## gas-phase ion-pair formation e⁻ + B(OiPr)3 → B(OiPr)2⁺ + OiPr⁻ + e⁻
r²SCAN-D4//ωB97X-D3(BJ) results
remark: not checked against measurements
thermochemical onset at 0 K: 9.43 eV

## fluorinated (010)-oriented beta-phase Ga2O3, fluorine areal density 11.6×10¹⁴ cm⁻², reaction Ga* + pyridine(g) → Ga(py)* (py = pyridine) at a top Ga atom (originally bonded to 3 F and 2 O), surface unit cell of 1.37 nm²
r²SCAN+rVV10 results
remark: not checked against measurements; the surface is metastable, as it has a lower form
energy change on ligand uptake: -2.16 eV